Simulation summary

When rhombohedral Hf5C2N3 (R-3m) is calculated with PBEsol, the electronic density of states near the Fermi level (within about 0.2 eV) is 0.228 states/eV per atom.

When orthorhombic SrAg2Hg (Cmcm) (under uniaxial strain of +3.6% in the [001] direction) is calculated with PBE, the electronic density of states near the Fermi level (within about 0.2 eV) is 0.416 states/eV per atom and the tension-positive uniaxial stress is 0.894 GPa.

When Fe (Im-3m) (-1.6% biaxial strain in the (001) plane) is calculated with PBE, the electronic density of states near the Fermi level (within about 0.2 eV) is 0.872 states/eV per atom, the average Fermi velocity is 4.509 10⁵ m/s, the spin polarization near E_F is 43.55 % and the highest spin moment of any atom is 2.075 μ_B. Experiment gives unstrained Fe (bcc, Im-3m) an ordered moment of 2.2 μB (for Fe, 0 K, neutron diffraction).

We ran rSCAN on tetragonal Ba2BiNbO6 (P4/mmm) and found that its electronic density of states near the Fermi level (within about 0.2 eV) is 0.124 states/eV per atom.

When cubic perovskite CaVO3 (at 9 GPa) is calculated with PBE+U, the electronic density of states near the Fermi level (within about 0.2 eV) is 0.253 states/eV per atom and the spin polarization near E_F is 100 %.

When trigonal Hf2V (P-3m1) is calculated with PBE, the electronic density of states near the Fermi level (within about 0.2 eV) is 1.037 states/eV per atom.

When trigonal TaCr4CN4 (P3m1) is calculated with PBEsol, the electronic density of states near the Fermi level (within about 0.2 eV) is 0.584 states/eV per atom.

We ran LDA on orthorhombic PtCoSi2 (Pmc2_1) (under uniaxial strain of -2.4% in the [100] direction) and found that its electronic density of states near the Fermi level (within about 0.2 eV) is 0.261 states/eV per atom, its energy difference ΔE with respect to the unstrained lattice is 3.087 meV per atom and its tension-positive uniaxial stress is -2.920 GPa.

When cubic Ni3Fe (Fm-3m) is calculated with PBE (remark: doubtful), the electronic density of states near the Fermi level (within about 0.2 eV) is 0.991 states/eV per atom and the spin polarization near E_F is -59.21 %.

We ran SCAN on GeHf2C2Sn (P3m1) and found that its electronic density of states near the Fermi level (within about 0.2 eV) is 0.276 states/eV per atom.

When LaZnSn (Ima2) (+0.8% uniaxial strain along [010]) is calculated with revPBE, the electronic density of states near the Fermi level (within about 0.2 eV) is 0.551 states/eV per atom.

When tetragonal HfAu2 (I4/mmm) (at 2 GPa) is calculated with PBE, the electronic density of states near the Fermi level (within about 0.2 eV) is 0.473 states/eV per atom and the average Fermi velocity is 3.032 10⁵ m/s.

We ran r2SCAN on WC-type niobium nitride (uniaxial strain ∥ [1-100]: +3%, transverse dimensions constant) and found that its electronic density of states near the Fermi level (within about 0.2 eV) is 0.083 states/eV per atom, its energy difference ΔE with respect to the unstrained lattice is 17.20 meV per atom and its tension-positive uniaxial stress is 16.37 GPa.

We ran PBEsol on BeReN2 (P63/mmc) and found that its electronic density of states near the Fermi level (within about 0.2 eV) is 0.507 states/eV per atom.

We ran PBE+D3(BJ)+U on Cu2ZnSnO4 (P4mm) and found that its electronic density of states near the Fermi level (within about 0.2 eV) is 0.276 states/eV per atom.

We ran LDA on monoclinic CoNiSi2 (P2_1) (under uniaxial strain of +3% in the [001] direction) and found that its electronic density of states near the Fermi level (within about 0.2 eV) is 0.407 states/eV per atom.

We ran PBE on orthorhombic TiAl2 (Cmmm) (under uniaxial strain of -1.2% in the [100] direction) and found that its electronic density of states near the Fermi level (within about 0.2 eV) is 0.436 states/eV per atom, its energy difference ΔE with respect to the unstrained lattice is 1.199 meV per atom and its tension-positive uniaxial stress is -2.001 GPa.

We ran r2SCAN on θ-tantalum nitride ((0001) biaxial strain, ε = +0.5%) and found that its electronic density of states near the Fermi level (within about 0.2 eV) is 0.034 states/eV per atom.

We ran optB86b-vdW on rhombohedral NbV2MoS6 (R3) and found that its electronic density of states near the Fermi level (within about 0.2 eV) is 0.662 states/eV per atom, its spin polarization near E_F is 18.71 % and its highest spin moment of any atom is 0.529 μ_B.

We ran PBEsol on BC8 germanium (at 2 GPa) and found that its electronic density of states near the Fermi level (within about 0.2 eV) is 0.191 states/eV per atom.

When orthorhombic AuAg3In3Ga (Amm2) ((010) biaxial strain, ε = -3%) is calculated with AM05, the electronic density of states near the Fermi level (within about 0.2 eV) is 0.309 states/eV per atom, the energy difference ΔE with respect to the unstrained lattice is 7.448 meV per atom and the mean in-plane stress (negative in compression) is -2.139 GPa.

When HfOs (Pm-3m) is calculated with PBE, the electronic density of states near the Fermi level (within about 0.2 eV) is 0.138 states/eV per atom, the isotropic shear modulus μ (Hill approximation) is 119.5 GPa, the isotropic Young's modulus in the Voigt–Reuss–Hill (VRH) scheme is 305.2 GPa, the C11 is 411.6 GPa, the C12 is 136.3 GPa and the C44 is 108.7 GPa.

We ran PBE on a 2D form of Ga2Te3 (gallium(III) telluride) (keeping the In2Te3 lattice) and found that its electronic density of states near the Fermi level (within about 0.2 eV) is 0.705 states/eV per atom.

When trigonal Ru2RhPt (P3m1) (under uniaxial strain of -1.2% in the [1-100] direction) is calculated with PBE (remark: doubtful: the k-mesh, or the interpolation on it, may be too coarse), the electronic density of states near the Fermi level (within about 0.2 eV) is 1.214 states/eV per atom.